First-principles data

compound	space group	case	theory	remark	conduction band minimum below the vacuum level [eV]
Br2CsK(11-20) surface	R-3m	5.0 Å thick layer	SCAN	-	1.1
InAl4P5	R3m	(11-20) surface, 3.9 Å film	PBEsol	-	3.8
BiInSe3	-	substitutional gallium impurity at the indium site (Ga_In) in a sheet, in-plane biaxial strain ε = -0.8%, substitution fraction 1/7	LDA	doubtful	5.1
Pb4Se5Sn(11-20) surface	R-3m	4.4 Å thick layer	LDA	-	3.7
FPPb2(11-20) surface	R-3m	4.2 Å thick layer	PBE	-	3.0
SSeW	Cm	two-dimensional (2D) nanosheet, number of layers: 2	HSE06@PBE	-	3.3
AlGaN2(11-20) surface	P3m1	7.9 Å thick layer	revPBE	-	3.2
BiSb3S3Te3	Cm	sheet, 1 layer	LDA	doubtful	4.3
AlGaP2(11-20) surface	R3m	7.7 Å thick layer	PBEsol	-	4.4
cubic potassium borohydride(110) surface	F-43m	11.9 Å thick layer	HSE06+D3(BJ)	-	1.0
MoSTe	P3m1	sheet, 1 layer	r2SCAN+rVV10	doubtful	4.8
boron arsenide (BAs)	Fmm2	two-dimensional (2D) nanosheet, number of layers: 2	PBE	doubtful: the cell's symmetry or starting geometry may have kept it from a lower structure	4.3
BNbO4(110) surface	I4_1/amd	8.9 Å thick layer	PW91	-	5.3
AsGa3P2(11-20) surface	P3m1	7.8 Å thick layer	HSE06@PBE	-	3.9
magnesium telluride (MgTe)	-	slab cut parallel to the (10-10) plane, thickness ~12 Å, S replacing the outermost Te atoms	HSE06@PBE	-	3.1
cotunnite (lead chloride)	-	(100)-oriented surface, 11.3 Å thick layer	HSE06@PBE	-	2.6